Within r²SCAN+rVV10, GdAg2RhC16N12 [Pm] is found to have a formation energy of 0.38 eV per atom.
Si7C3O2N4 [#36] was studied in r²SCAN, where its formation energy equals -1.15 eV per atom.
Within r²SCANh, Pb15PdZr4Ti12O48 [#8] is found to have a formation energy of -2.56 eV per atom.
AgBi4S7 [Cm] was studied in r²SCAN+rVV10, where its formation energy equals -0.35 eV per atom.
HfMnIr2 [#225] was studied in r²SCAN, where its formation energy equals -0.82 eV per atom.
K3TiS3 [Cmce] was studied in r²SCAN, where its formation energy equals -1.51 eV per atom.
Within r²SCAN, Ge5O(AsO4)6 [R-3] is found to have a formation energy of -1.45 eV per atom.
MgSc2O4 [#227] was studied in GGA-PBEsol, where its formation energy equals -3.35 eV per atom.
Within r²SCAN, Mg9Hg8Br18 [P-3m1] is found to have a formation energy of -1.27 eV per atom.
Ti17Ta3PtAu11C16 [P3m1] was studied in r²SCAN, where its formation energy equals -0.77 eV per atom.
Within r²SCAN, Sr7Y5Os4O24 [#1] is found to have a formation energy of -2.77 eV per atom.
Li4SrAl2N4 [P21/c] was studied in r²SCAN, where its formation energy equals -1.01 eV per atom.